| Compound | Space group | Functional | Result |
|---|---|---|---|
| tetragonal LaCeOs2As2O2 | #99 | hybrid DFT (HSE06) | largest magnitude of the magnetisation integrated over one Ce-centred atomic sphere 0.92 Bohr magnetons |
| orthorhombic CaCu2ZnGa | #44 | DFT (r2SCAN) | elastic constant C44 25.2 GPa; elastic constant C55 22.2 GPa; elastic constant C66 17.3 GPa |